Calculated properties

compound, symmetry, case, theory, remark, "E(q = -2, Req of q = -3) − E(q = -2, Req of q = -2) [eV]", mean number of phonons emitted (Huang–Rhys factor) on relaxing in charge state -2 from the charge -3 geometry, "effective phonon energy ħΩ in charge state -2, along the -2/-3 configuration coordinate [meV]", "E(q = -3, Req of q = -2) − E(q = -3, Req of q = -3) [eV]", mean number of phonons emitted (Huang–Rhys factor) on relaxing in charge state -3 from the charge -2 geometry, "effective phonon energy ħΩ in charge state -3, along the -2/-3 configuration coordinate [meV]"
ZrSiO4, I41/amd, "P on Si's site, net spin 1 μB at charge -2 and 0 μB at charge -3, in a metastable form at charge -2", hybrid DFT (HSE06), it has rearranged away from the named sites; one charge is never the lowest (negative U); such values missed their lab check, 1.42, 47, 26, 1.59, 38, 37